{"compound": "Cd6TeS4Se", "space_group": "Cm", "method": "GGA-PBEsol", "computed band gap [eV]": 0.86}
{"compound": "Al3 As6 Ga2 In1", "space_group": "P3m1", "system": "+4.5% equibiaxial strain in (0001), other strain components zero", "method": "PBEsol+D3(BJ)", "computed band gap [eV]": 0.23}
{"compound": "BiMoN3", "space_group": "Cmcm", "method": "r²SCAN", "computed band gap [eV]": 0.40}
{"compound": "Be2 Cd1 S4 Te2 Zn3", "space_group": "P1", "method": "HSE06", "computed band gap [eV]": 2.37}
{"compound": "Al1 B1 Ga4 Sb6", "space_group": "P3m1", "method": "r2SCAN0", "remark": "doubtful", "computed band gap [eV]": 0.32}
{"compound": "Hg2 Mg1 Se4 Zn1", "space_group": "R3m", "system": "+2.4% strain along [0001], no Poisson relaxation", "method": "HSE06", "computed band gap [eV]": 0.84}
{"compound": "wurtsalt ZnZrN₂", "system": "-1.5% equibiaxial strain in (0001)", "method": "HSE06", "computed band gap [eV]": 3.07}
{"compound": "zinc-blende magnesium selenide", "system": "under 0.5 GPa", "measured": "MgSe (zinc blende, F-43m) at ambient pressure: band gap = 4.05 eV (300 K)", "method": "r2SCANh", "computed band gap [eV]": 3.93}
{"compound": "Co1 Cs2 Pd2 S4", "space_group": "Fmmm", "method": "r2SCAN0", "computed band gap [eV]": 2.86}
{"compound": "Ge1 Li2 Pb1 Se4", "space_group": "I4̄2m", "method": "GW (G0W0 from r2SCAN)", "remark": "doubtful: the result may have an error that comes from the set-up or the analysis", "computed band gap [eV]": 2.21}
{"compound": "PdGe", "space_group": "P213", "system": "at 5 GPa", "method": "LDA", "computed band gap [eV]": 0.00}
{"compound": "thallium hexafluorophosphate", "space_group": "R3̄m", "method": "LDA", "computed band gap [eV]": 5.59}